First-principles data

Calculations on GeHf4SnN8 (space group Pm) with HSE06 (remark: doubtful: it includes the strain energy of another functional's geometry) yield an energy of mixing from GeSn5N8 and GeHf5N8 in the Pm structure of 3.200 meV/atom.